| formula | space group | case | theory | remark | result |
|---|---|---|---|---|---|
| P1 Sb1 Y2 | #123 | - | DFT-LDA | - | E_f -1.40 eV/atom |
| Al2 Ga1 In2 Sb5 | #44 | - | r2SCAN meta-GGA | - | frequency of the lowest Γ-point optical mode (negative values denote imaginary frequencies) 41.38 cm⁻¹ |
| Ag2 Hg1 S4 Si1 | #121 | - | HISS+SOC | - | CBM effective mass 0.23 m₀ |
| CrCu3Te2Se2 | Cmm2 | - | MACE-MPA-0 (machine-learned potential) | - | E_f -0.22 eV/atom |
| Si2 Ti1 Zr1 | #26 | - | r2SCAN+rVV10 | - | mean atomic volume 16.2 Å³ per atom |
| Si2CGe | P63mc | - | DFT (PBEsol) | - | E_f 0.34 eV/atom |
| Hg1 Mg3 Se4 | #215 | under biaxial strain of +2.4% in the (111) plane | HSE06 hybrid DFT | - | theoretical bandgap energy 2.05 eV |
| C1 Hf3 Mo1 N3 | #221 | - | MACE-MPA-0 (machine-learned potential) | - | B_0 286 GPa |
| Ga1 Ir3 | #140 | - | PET-OMAD-S (machine-learned potential) | - | elastic modulus C44 113.3 GPa; Poisson's ratio ν_H in the Hill approximation 0.320; longitudinal wave speed c_L in a polycrystal 4.826 km s⁻¹; transverse acoustic velocity v_T in polycrystalline form 2.483 km s⁻¹; Θ_D (elastic) 343.1 K |
| Ge1 Mg4 Mn4 Si3 | #107 | +1% axial strain in the [110] direction | HSE06 hybrid DFT | not the ground state | theoretical bandgap energy 0.00 eV |
| C2 Ge1 Pb5 | #160 | - | PET-MAD-S 1.6 (machine-learned potential) | - | B_0 39 GPa |
| Li1 Lu1 Te2 | #166 | - | PET-MAD-S 1.6 (machine-learned potential) | - | frequency of the lowest Γ-point optical mode (negative values denote imaginary frequencies) 94.53 cm⁻¹ |
| Ga2 S1 Sn1 | #122 | - | DFT-LDA | - | mean atomic volume 23.8 Å³ per atom |
| Cl3 Sn1 Tl1 | #148 | - | r2SCAN+rVV10 | - | E_f -1.20 eV/atom |
| In1 S1 | #166 | +4.5% shear, axes [11-20] and [0001] | PBEsol+D3 | - | energy relative to the unstrained structure 2.086 meV per atom; σ_shear 0.591 GPa |
| O8 Pb1 Si3 | #10 | - | HISS | - | theoretical bandgap energy 3.87 eV |